GGA-PBEsol gives SrZnO2 (space group R-3m) a bulk modulus of 65 GPa.
MACE-MPA-0+D3(BJ) (machine-learned potential) predicts that monoclinic CaLa2O6Ti (space group C2/m) has a bulk modulus of 139 GPa.
GGA-PBEsol predicts that trigonal CdHgSSe (space group P3m1) has a bulk modulus of 55 GPa.
SevenNet-0 (machine-learned potential) predicts that orthorhombic HfSc2Te4 (space group Cmmm) has a bulk modulus of 32 GPa.
PET-MAD-S 1.6 (machine-learned potential) gives trigonal F6HgKLi (space group P312) a bulk modulus of 30 GPa.
SevenNet-l3i5 (machine-learned potential) gives tetragonal Er2InOSc (space group P4/mmm) a bulk modulus of 107 GPa.
GGA-PBEsol predicts that tetragonal Ge2HfNbSc2 (space group P-4m2) has a bulk modulus of 111 GPa.
HSE gives orthorhombic C2CaFe2La (space group Imma) a bulk modulus of 83 GPa.
PET-MAD-S 1.6 (machine-learned potential) gives B4P2AsSb (space group Pmm2) a bulk modulus of 142 GPa.
SevenNet-0+D3(BJ) (machine-learned potential) gives monoclinic As2BaHfO8 (space group C2/m) a bulk modulus of 47 GPa.
GGA-PBEsol predicts that monoclinic Al2InN5Sc2 (space group C2/m) has a bulk modulus of 209 GPa.
GGA-PBEsol predicts that cubic HfMo4Sc (space group F-43m) has a bulk modulus of 192 GPa.
LDA gives tetragonal Pb4SSe2Te (space group P4/mmm) a bulk modulus of 57 GPa.
MACE-MPA-0 (machine-learned potential) predicts that rhombohedral CuGaO6Sn2 (space group R3) has a bulk modulus of 150 GPa.
GFN1-xTB (tight binding) gives orthorhombic C2HfN2Ti3 (space group Cmmm) a bulk modulus of 221 GPa.
PET-MAD-S 1.6 (machine-learned potential) predicts that rhombohedral Al3Ga4NP6 (space group R3m) has a bulk modulus of 89 GPa.